Simulation summary

Formula & Space group & System & Theory & Remark & Result \\
\hline
Be5Te3Se2 & I-4m2 & beryllium vacancy (V_Be), site at 0 0 0, multiplicity 2, Wyckoff letter a & r2SCAN with HSE06 band edges & further charges may be stable & (-/2-) CTL above the VBM 0.76 eV; (-/2-) CTL below the CBM 1.90 eV \\
MnSn5Se6 & C2/m & (001)-oriented surface, terminated by half a layer of Sn, with Se beneath, from the bulk band edges & HSE06 hybrid DFT & - & EA 3.67 eV \\
Ga8As7N & F-43m & neutral nitrogen vacancy (V_N), nitrogen chemical potential at its upper limit & r2SCAN meta-GGA & - & unrelaxed formation energy E_f 2.19 eV \\
KNaSmTaO5 & P4/nmm & nitrogen incorporated on the oxygen sublattice (N_O), 2c position, (x, y, z) = (0.25, 0.25, 0.96), growth chemical potentials minimizing the defect's E_form & r2SCAN with HSE06 band edges & - & ΔEf(q = +3) with the Fermi energy at the VBM -0.23 eV; ΔEf(q = +2) with the Fermi energy at the VBM -0.81 eV; ΔEf(q = 0) with the Fermi energy at the VBM 2.23 eV; ΔEf(q = -1) with the Fermi energy at the VBM 4.10 eV \\
La5Pt2 & C2/c & (110) surface, ending in La over LaPt & r2SCAN meta-GGA & - & azimuthally averaged tensile surface stress 0.9 N/m \\
Cd4OS3 & Pmn21 & Cd vacancy, site 4b at 0.23 0.68 0.0 & r2SCAN with HSE06 band edges & - & (4+/3+) CTL above the VBM 0.26 eV; (4+/3+) CTL below the CBM 1.51 eV; (3+/2+) CTL above the VBM 0.50 eV; (3+/2+) CTL below the CBM 1.27 eV; (2+/0) CTL above the VBM 0.99 eV; (2+/0) CTL below the CBM 0.78 eV \\
Ho3FeB7 & Cmcm & (010) surface, ending in 2 B over Ho and, on the other side, ending in 2 B over 2 Ho & r2SCAN meta-GGA & - & γ_avg 1.97 J/m²; directionally averaged mean tensile surface stress f 3.4 N/m \\
PdTiSe4 & P2/m & - & r2SCAN+rVV10 & - & E_exf per unit area 20.6 meV/Å²; E_exf 75 meV atom⁻¹; exfoliation energy relative to a lower-energy bulk stacking 22.1 meV/Å²; monolayer DOS at EF 0.24 per eV per atom; VB–CB overlap (monolayer) 0.26 eV \\